Simulation summary

trigonal Ba3MnU2S9 in P-3m1 by r2SCAN+rVV10 -> nearest neighbours (Mn–S) 2.46 Å, nearest neighbours (U–S) 2.53 Å, nearest neighbours (Ba–S) 3.51 Å
tetragonal Ba5In2Bi in I4/mcm by r2SCAN -> mean Bader charge (Ba) 1.05 e, mean Bader charge (In) -1.60 e, mean Bader charge (Bi) -1.99 e
rhombohedral AlNb3(AsO4)6 in R3 by r2SCAN -> volume 15 Å³/atom
tetragonal BaMgO2 in P4/nmm by r2SCAN -> volume 15 Å³/atom
LaCuSnS3 in P21/m by r2SCAN -> field gradient Vzz (La) -8.22 ×10²¹ V/m², field gradient's asymmetry (La) 0.26, quadrupole coupling size (La) 41.0 MHz, highest NQR line (La) 8.72 MHz, field gradient Vzz (Cu) 3.58 ×10²¹ V/m², field gradient's asymmetry (Cu) 0.25
tetragonal MnPtZn2 in I4/mmm by r2SCAN -> nearest neighbours (Mn–Zn) 2.71 Å, nearest neighbours (Pt–Zn) 2.71 Å
monoclinic CuAuZn4 in C2/m by r2SCAN -> energy of formation -0.1 eV/atom
Ba3Ge4Si2 in C2/m by r2SCAN -> mean Bader charge (Ba) 1.24 e, mean Bader charge (Ge) -0.73 e, mean Bader charge (Si) -0.41 e
tetragonal TaPt9Ga2 in P4/mmm by r2SCAN -> absorption of a small sphere in water (400 to 700 nm) 8.1 μm²/μm³, absorption of a small sphere in water (700 to 1350 nm) 2.5 μm²/μm³
hexagonal Sc6Hf2Zr in P-6m2 by r2SCAN -> plasma frequency 2.53 eV, rms Fermi velocity 2.51 ×10⁵ m/s, resistivity times mean free path 20.2 ×10⁻¹⁶ Ω m², lowest plasma frequency 0.70 eV, highest plasma frequency 3.06 eV, resistivity times mean free path along best axis 13.9 ×10⁻¹⁶ Ω m²
hexagonal Ti6Bi2As in P-62m by r2SCAN -> quadrupole coupling size (As) 33.1 MHz, highest NQR line (As) 16.6 MHz
rhombohedral Rb3U3GeSe8 in R-3m by r2SCAN+rVV10 -> nearest neighbours (U–Se) 2.86 Å, nearest neighbours (Ge–Se) 2.87 Å, nearest neighbours (Rb–Se) 3.40 Å